Q: What does PBEsol on HSE06 geometries give for S on N's site next to a vacancy of Ga in wurtzite GaN (P63mc) (charge 0, spin 1, about C1 symmetry, nucleus: Ga with 4 N at 1.93 to 1.96 Å, 1.93 Å from the atom with the most spin, the lower in isotropic coupling's size of 2 such) (remark: the isotropic part lacks core polarization)?
A: The isotropic hyperfine parameter a(⁶⁹Ga) is -39.9 MHz and the dipolar hyperfine coupling T(⁶⁹Ga) (A∥ = A_iso + 2T) is 0.72 MHz.

Q: What does LAK ΔSCF on r²SCAN geometries give for a Ga atom (neighbours O at 1.78, 1.80, 1.87 and 1.90 Å; nearest metal Ga at 2.99 Å; 2.41 Å from the defect) at interstitial H (charge +1; as a hydroxyl; nearest metals Ga at 2.4 Å, Ga at 2.4 Å, Ga at 2.8 Å, Ga at 3.0 Å and Ga at 3.3 Å) in amorphous Ga2O3 (remark: not checked against measurements; a learned potential made the glass; without the cell's charged background, about 0.2 eV higher per unit of positive charge)?
A: The Ga 2p core-level binding energy shift relative to the Ga average in the defect-free film is 0.36 eV.

Q: What does TASK on r²SCAN+rVV10 geometries give for HfS2 (P-3m1) with P on 2.08% of the S sites (6.2×10²⁰ cm⁻³) (bulk layered crystal, periodic array of neutral dopants, at the undoped r2SCAN+rVV10 lattice, no spin-orbit coupling) (remark: not checked against measurements)?
A: The dopant-induced CB edge shift (host-core reference) is 0.020 eV, the spectral weight retained by the conduction band edge is 99 %, the proportion of the CBM wavefunction residing on P is 0.3 % and the CB edge exchange splitting (minority spin minus majority spin) is 0.010 eV.

Task: estimate the DD-r²SCAN result for a substitutional In impurity at the Hf site next to an interstitial H atom (In_Hf–H_i) in monoclinic HfO2 (#14) (N↑ − N↓ equivalent to 1 μB at q = -1 and 0 μB at q = -2, higher-lying local minimum at q = -1) (remark: one charge is never the lowest (negative U); the pair isn't bound at some charges).
Answer: (2−/−) double acceptor level above the valence band 3.39 eV and (2−/−) double acceptor level below the conduction band 3.19 eV

Task: estimate the r²SCAN+rVV10//rev-vdW-DF2 result for RhCl adsorbed on Si-terminated MnP-type RhSi(011) (axes b < a < c) precovered with 15.2 Si per nm² (in-plane cell area 1.58 nm²) (remark: the same calculation in rev-vdW-DF2 missed its lab check on clean surfaces; the surface itself rearranges).
Answer: formation energy w.r.t. Rh(s) + HCl(g) + H2(g) -1.90 eV

Q: What does r²SCAN with half a core hole give for an O atom (neighbours Zn at 1.96 Å (which has 4 O), Zn at 2.02 Å (4 O), Zn at 2.09 Å (4 O), In at 2.20 Å (6 O)) in amorphous InGaZnO4 quenched at 3 K/ps (defect-free quenched configuration #7, spectral broadening 1 eV, measured ZnO peak used as the energy calibration standard) (remark: not checked against measurements; a learned potential made the glass)?
A: The X-ray absorption cross-section σ at O K-edge peak 1 of 4 is 1.39 Mb, the σ_abs at O K-edge peak 2 of 4 is 1.03 Mb, the absolute height of the 3rd of 4 oxygen K-edge absorption peaks is 0.88 Mb and the O K-edge NEXAFS peak height (absolute cross section, 4th of 4 peaks) is 0.45 Mb.

Task: estimate the r2SCAN result for a Ga atom (with a share of the trapped electrons; neighbours O at 1.91, 1.91 and 1.93 Å; nearest metal Zn at 2.42 Å; 1.98 Å from the defect) at an O vacancy holding one H (charge -1; as H on metal; the missing O was bonded to 1 In, 1 Ga and 2 Zn; nearest metals Ga at 2.0 Å, Zn at 2.1 Å, Zn at 2.1 Å, In at 2.5 Å and Ga at 3.3 Å) in amorphous 3:1:2 indium-gallium-zinc oxide (remark: not checked against measurements; a learned potential made the glass; it may ionize in a larger cell; metals trap two of the electrons, and in HSE06 such forms are almost never as stable as charge +1; without the cell's charged background, about 0.2 eV higher per unit of positive charge; with the core hole its sign may differ).
Answer: initial-state Ga 1s core-level binding energy shift relative to the Ga average in the defect-free film -0.02 eV and change in the atom's initial-state Ga 1s binding energy on introducing the defect -0.24 eV

Q: What does PBEsol on HSE06 geometries give for a substitutional Rh impurity at the Al site (Rh_Al) in corundum (Al2O3) (charge -1, spin 1/2, about C1 symmetry, nucleus: O with 3 Al at 1.82 to 1.98 Å and 1 Rh at 2.07 Å, 2.07 Å from the atom with the most spin)?
A: The Fermi contact hyperfine coupling a_iso of ¹⁷O is -14.3 MHz, the anisotropic ¹⁷O hyperfine coupling constant b (A∥ = a + 2b) is -2.89 MHz, the electric quadrupole interaction constant eQV_zz/h of O-17 is 2.58 MHz and the local spin population from Voronoi analysis is 0.014 electrons.

Q: What does HSE06 give for a vacant Si site near the boundary between Si3N4 and a Si(111) substrate (4.6 Å into the Si from interface 1, at a site bonded to 4 Si) (remark: one site in one model)?
A: The integrated spin density in charge state -1 is 1 Bohr magnetons, the nearest Si–Si spacing across the vacancy for q = -1 is 2.73 Å and the maximum on-site spin moment from Hirshfeld partitioning, on Si, charge state -1 is 0.29 Bohr magnetons.

Task: estimate the RPBE on rescaled r²SCAN geometries result for the He–vacancy complex in cubic Ta (#229) (He coordinated by 14 Ta) (remark: not checked against measurements).
Answer: interstitial He–vacancy binding energy without zero-point correction (positive = attractive) 1.76 eV and trapping energy of interstitial helium at the vacancy (positive if trapping is favourable, including r2SCAN zero-point energy) 1.81 eV

Task: estimate the r2SCAN result for cubic Ru (#225) (under [100] uniaxial compressive stress) (remark: run without spin, though a magnetic state lies lower at the highest stress; past the first instability in r2SCAN).
Answer: dilatation ΔV/V_0 at an applied compressive strain of 10% -2.9 %, dilatation ΔV/V_0 at an applied compressive strain of 12% -3.2 %, dilatation ΔV/V_0 at an applied compressive strain of 14% -2.9 %, dilatation ΔV/V_0 at an applied compressive strain of 14.5% -2.8 %, dilatation ΔV/V_0 at an applied compressive strain of 15% -2.7 % and dilatation ΔV/V_0 at an applied compressive strain of 15.5% -2.6 %

Task: estimate the harmonic transition-state theory on rev-vdW-DF2 result for dissociation of adsorbed MoO2Cl2 into MoOCl2* and O* on Si-terminated MoSi2(112) (tetragonal phase) bearing 4.0 N(CH3)2 per nm² (in-plane cell area 1.24 nm²) (remark: this method missed its lab check on clean surfaces' barriers; the surface itself rearranges; any barrier to entering the layer is left out; may be too fast, as any rise to the separated fragments isn't counted).
Answer: log10(s_r) at 300 °C, with s_r the reactive sticking coefficient without blocking by the layer 0.0

Task: estimate the BEEF-vdW on rev-vdW-DF2 geometries result for an ordered monolayer of the silanetriol C2H8O3Si (O-H* + R-Si(OH)3 → O-Si(OH)2R* + H2O, R = ethyl) on OH-terminated 4H-SiC(0001), one OH per outermost Si atom (areal density 4.07 nm⁻², 1-molecule supercell) (remark: not checked against measurements; on the hexagonally stacked one of this polytype's two terraces; the silanes aren't cross-linked).
Answer: reaction energy per molecule relative to the uncoated surface and gas-phase molecules (negative = favorable) -0.06 eV

Task: estimate the r²SCAN ΔSCF on r²SCAN+rVV10 geometries result for a Cl atom (in Cl3Ti; bonded to Ti; one of 3 alike) of the adsorbed product of the step S-H* + TiCl4 → S-TiCl3* + HCl on zinc-blende ZnS(110) with one H2S per top-layer Zn, one third dissociated to SH + H (surface concentration Γ = 0.82 nm⁻²) (remark: not checked against measurements; the surface is metastable, as it has a lower form; the product may have lower forms).
Answer: Cl 2p3/2 binding energy shift relative to Cl bonded to Ti in gas-phase TiCl4 -2.13 eV, initial-state contribution to the chlorine 2p3/2 chemical shift from chlorine bonded to titanium in TiCl4 vapour -0.83 eV and final-state effect on the Cl 2p3/2 core-electron binding energy shift from Cl bonded to Ti in gaseous TiCl4 -1.30 eV

Task: estimate the transition-state theory on HSE06-D3(BJ)//r²SCAN+rVV10 with a CCSD(T) cluster correction result for the etch step (*O)3SiF + HF(g) → (*O)2SiF2 + *OH (HF breaking the Si-O back bond; biaxially strained by -2%) on α-cristobalite SiO2(101) slab terminated by 4.9 single Si–OH groups per nm² of surface (simulation cell of 1.57 nm²) (remark: r2SCAN+rVV10 missed its lab check on barriers; a lower path may exist).
Answer: log10 of the reaction rate per free site in s⁻¹ from the gas phase at 1 Torr and 25 °C -18.1, log10 of the reaction rate per free site in s⁻¹ from the gas phase at 1 Torr and 250 °C -9.3, log10 of the reaction rate per free site in s⁻¹ from the gas phase at 1 Torr and 600 °C -4.5, log10(k/s⁻¹) for barrier crossing from the adsorbed state at 25 °C -17.9, log10(k/s⁻¹) for barrier crossing from the adsorbed state at 250 °C -5.0 and log10(k/s⁻¹) for barrier crossing from the adsorbed state at 600 °C 1.9

Q: What does one-shot HSE06 on r²SCAN+rVV10 orbitals and geometries give for a free-standing SnO2(110) thin film (rutile, P42/mnm, 6 cation layers) (1 Ge (on Sn) per 43 Å² 2×1 cell, clean faces, dopants in the first cation layer) (remark: not checked against measurements; the k-mesh can miss a band edge)?
A: The IP (surface near the dopants) is 8.62 eV, the ionization energy (IE) on the side opposite the dopants is 8.41 eV, the electron affinity χ on the dopant side is 6.58 eV, the electron affinity E_ea of the film face away from the dopants is 6.36 eV and the computed band-gap energy (counting any surface states) is 2.05 eV.